Calculated properties

harmonic transition-state theory on rev-vdW-DF2 gives the reaction CH3OH* → CH3O* + H* on Ru(0001) precovered with 5.9 O per nm² (1.02 nm² cell) (remark: this method missed its lab check on clean surfaces' barriers) a log10 of the forward rate constant in s⁻¹ (200 °C) of 4.3, a log10 of the forward rate constant in s⁻¹ (300 °C) of 5.8, a log10 of the forward rate constant in s⁻¹ (400 °C) of 6.9 and a log10 of the backward rate constant in s⁻¹ (300 °C, per site at unit coverages) of 6.3.
harmonic transition-state theory on RPBE//rev-vdW-DF2 predicts that the elementary step CH$_3$C(CH$_2$)CH$_2$* → CH$_3$C(CH)CH$_2$* + H* on the Al/Cu-terminated θ-CuAl$_2$(101) surface (remark: the surface itself rearranges) has a log10 of the forward rate constant in s⁻¹ (200 °C) of 1.0, a log10 of the forward rate constant in s⁻¹ (300 °C) of 3.1 and a log10 of the forward rate constant in s⁻¹ (400 °C) of 4.6.
harmonic transition-state theory on RPBE//rev-vdW-DF2 gives MoBr$_4$* → MoBr$_3$* + Br* on Mo(110) precovered with 7.1 CH$_3$/nm² (cell cross-section 1.12 nm^2) (remark: may be too fast, as any rise to the separated fragments isn't counted; the reactant is unbound in this method, so this means little) a log10 of the forward rate constant in s⁻¹ (200 °C) of 9.2, a log10 of the forward rate constant in s⁻¹ (300 °C) of 9.9 and a log10 of the forward rate constant in s⁻¹ (400 °C) of 10.4.
harmonic transition-state theory on rev-vdW-DF2 gives the dissociation of adsorbed CH$_2$CHCH into adsorbed CHCHCH and H on Rh(100) (remark: this method missed its lab check on barriers) a log10 of the forward rate constant in s⁻¹ (200 °C) of 11.1, a log10 of the forward rate constant in s⁻¹ (300 °C) of 11.5, a log10 of the forward rate constant in s⁻¹ (400 °C) of 11.7 and a log10 of the backward rate constant in s⁻¹ (300 °C, per site at unit coverages) of 8.3.
harmonic transition-state theory on r2SCAN+rVV10//rev-vdW-DF2 predicts that the dissociation of adsorbed HCl into adsorbed Cl and H on the Si-terminated Mo$_3$Si(110) surface precovered with 8.9 C per nm² (cell cross-section 1.35 nm^2) (remark: the same calculation in rev-vdW-DF2 missed its lab check on clean surfaces' barriers; the surface itself rearranges; may include a further rebuilding of the surface) has a log10 of the forward rate constant in s⁻¹ (200 °C) of 11.1, a log10 of the forward rate constant in s⁻¹ (300 °C) of 11.3, a log10 of the forward rate constant in s⁻¹ (400 °C) of 11.4 and a log10 of the backward rate constant in s⁻¹ (300 °C, per site at unit coverages) of -3.6.
harmonic transition-state theory on optB88-vdW//rev-vdW-DF2 predicts that the reaction Ir(C2H4)2(acac)* + O* → Ir(CH3C(O)CC(CH3)O)(C2H4)2* + OH* on Ir(111) precovered with 7.4 O per nm² (1.61 nm² cell, acac: acetylacetonate) (remark: the same calculation in rev-vdW-DF2 missed its lab check on clean surfaces' barriers; may be too fast, as any rise to the separated fragments isn't counted) has a log10 of the forward rate constant in s⁻¹ (200 °C, per site at unit coverages) of -0.1, a log10 of the forward rate constant in s⁻¹ (300 °C, per site at unit coverages) of 2.2 and a log10 of the forward rate constant in s⁻¹ (400 °C, per site at unit coverages) of 3.9.
harmonic transition-state theory on rev-vdW-DF2 predicts that the reaction Al(N(CH3)2)(EtCp)* → Al(N(CH3)2)* + (EtCp)* on Al-terminated NiAl(100) (remark: this method missed its lab check on barriers; an adsorbate's ring lies on the surface, and has nearly left its metal; the barrier may be far too high, as the top wasn't joined to the reactant; no saddle, as the path falls straight to the products) has a log10 of the forward rate constant in s⁻¹ (200 °C) of 5.5, a log10 of the forward rate constant in s⁻¹ (300 °C) of 7.1 and a log10 of the forward rate constant in s⁻¹ (400 °C) of 8.2.
harmonic transition-state theory on r2SCAN+rVV10//rev-vdW-DF2 gives the reaction Ti(N(CH3)2)4* → Ti(CH3NCH2)(N(CH3)2)3* + H* on Si-terminated C54-TiSi2(111) precovered with 8.8 Cl per nm² (cell cross-section 1.82 nm^2) (remark: the same calculation in rev-vdW-DF2 missed its lab check on clean surfaces' barriers; the surface itself rearranges; an adsorbed state may be short-lived; only a state on top of the layer, and a chemisorbed one may have been missed; the layer has a lower arrangement that the search missed; the layer rearranges into a higher form than its reference, and a lower one may exist; may include a further rebuilding of the surface; may be too fast, as any rise to the separated fragments isn't counted) a log10 of the forward rate constant in s⁻¹ (200 °C) of -4.2, a log10 of the forward rate constant in s⁻¹ (300 °C) of -1.9 and a log10 of the forward rate constant in s⁻¹ (400 °C) of -0.3.
harmonic transition-state theory on r2SCAN+rVV10//rev-vdW-DF2 gives the reaction RuH$_2$(PF$_3$)$_4$* → RuH$_2$(PF$_3$)$_3$* + PF$_3$* on Al-terminated RuAl(100) precovered with 4.3 C$_2$H$_5$ per nm² (cell cross-section 1.61 nm^2) (remark: the same calculation in rev-vdW-DF2 missed its lab check on clean surfaces' barriers; an adsorbed state may be short-lived; only a state on top of the layer, and a chemisorbed one may have been missed; the barrier may be too high, as the path starts above the reactants' lowest state; may be too fast, as any rise to the separated fragments isn't counted) a log10 of the forward rate constant in s⁻¹ (200 °C) of -2.5, a log10 of the forward rate constant in s⁻¹ (300 °C) of 0.1 and a log10 of the forward rate constant in s⁻¹ (400 °C) of 1.9.
harmonic transition-state theory on r2SCAN+rVV10//rev-vdW-DF2 gives the reaction Si2H6* → SiH3SiH2* + H* on Ni/Si-terminated NiSi(111) precovered with 6.9 Cl per nm² (1.16 nm² cell) (remark: the same calculation in rev-vdW-DF2 missed its lab check on clean surfaces' barriers; the surface itself rearranges) a log10 of the forward rate constant in s⁻¹ (200 °C) of 13.0, a log10 of the forward rate constant in s⁻¹ (300 °C) of 12.8 and a log10 of the forward rate constant in s⁻¹ (400 °C) of 12.7.
harmonic transition-state theory on optB88-vdW//rev-vdW-DF2 predicts that the surface reaction SiH$_2$Cl$_2$(a) → SiHCl$_2$(a) + H(a) on the Si termination of TaSi$_2$(10-12) in the presence of 11.8 preadsorbed Si atoms per nm² (cell cross-section 1.53 nm^2) (remark: the same calculation in rev-vdW-DF2 missed its lab check on clean surfaces' barriers) has a log10 of the forward rate constant in s⁻¹ (200 °C) of 4.3, a log10 of the forward rate constant in s⁻¹ (300 °C) of 5.7, a log10 of the forward rate constant in s⁻¹ (400 °C) of 6.7, a log10 of the backward rate constant in s⁻¹ (300 °C, per site at unit coverages) of -2.7 and a log10 of the reaction probability per collision from the gas (300 °C) of -5.4.
harmonic transition-state theory on rev-vdW-DF2 gives the reaction Al(N(CH3)2)(hfac)* → Al(hfac)* + N(CH3)2* on Al/Cu-terminated η2-CuAl(001) (axes b < c < a) (hfac: hexafluoroacetylacetonate) (remark: this method missed its lab check on barriers; the saddle has no imaginary mode on a rigid slab) a log10 of the forward rate constant in s⁻¹ (200 °C) of 1.9, a log10 of the forward rate constant in s⁻¹ (300 °C) of 3.9, a log10 of the forward rate constant in s⁻¹ (400 °C) of 5.4 and a log10 of the backward rate constant in s⁻¹ (300 °C, per site at unit coverages) of 8.7.
harmonic transition-state theory on rev-vdW-DF2 gives the reaction HfCp(NH)Cl3* → HfCp(NH)Cl2* + Cl* on Hf/N-terminated HfN(100) (remark: this method missed its lab check on barriers; the saddle has no imaginary mode on a rigid slab) a log10 of the forward rate constant in s⁻¹ (200 °C) of 6.4, a log10 of the forward rate constant in s⁻¹ (300 °C) of 7.5, a log10 of the forward rate constant in s⁻¹ (400 °C) of 8.3 and a log10 of the backward rate constant in s⁻¹ (300 °C, per site at unit coverages) of 7.4.
harmonic transition-state theory on optB88-vdW//rev-vdW-DF2 gives the reaction CH3N(CH3)CH2C(CH3)O* → CH3CCH2N(CH3)CH3* + O* on Al-terminated Ni2Al3(10-11) (remark: the same calculation in rev-vdW-DF2 missed its lab check on barriers; the barrier may be far too high, as the path may not begin at the reactant's lowest pose) a log10 of the forward rate constant in s⁻¹ (200 °C) of 4.1, a log10 of the forward rate constant in s⁻¹ (300 °C) of 5.8, a log10 of the forward rate constant in s⁻¹ (400 °C) of 6.9, a log10 of the backward rate constant in s⁻¹ (300 °C, per site at unit coverages) of -7.5 and a log10 of the reaction probability per collision from the gas (300 °C) of 0.0.
harmonic transition-state theory on optB88-vdW//rev-vdW-DF2 predicts that dissociation of adsorbed Hf(CH$_3$) into adsorbed Hf and adsorbed CH$_3$ on Si-terminated HfSi(210) (axes b < c < a) (remark: the same calculation in rev-vdW-DF2 missed its lab check on barriers) has a log10 of the forward rate constant in s⁻¹ (200 °C) of -1.6, a log10 of the forward rate constant in s⁻¹ (300 °C) of 0.9, a log10 of the forward rate constant in s⁻¹ (400 °C) of 2.7 and a log10 of the backward rate constant in s⁻¹ (300 °C, per site at unit coverages) of 11.0.
harmonic transition-state theory on r2SCAN+rVV10//rev-vdW-DF2 predicts that the reaction TiI4* → TiI3* + I* on Al-terminated Al3Ti(110) precovered with 17.9 Ti per nm² (1.4 nm² cell) (remark: the same calculation in rev-vdW-DF2 missed its lab check on clean surfaces' barriers; may include the slab's own magnetism; the program warned about an electronic state; it may split as it lands; may be too fast, as any rise to the separated fragments isn't counted) has a log10 of the forward rate constant in s⁻¹ (200 °C) of 12.8, a log10 of the forward rate constant in s⁻¹ (300 °C) of 12.8 and a log10 of the forward rate constant in s⁻¹ (400 °C) of 12.7.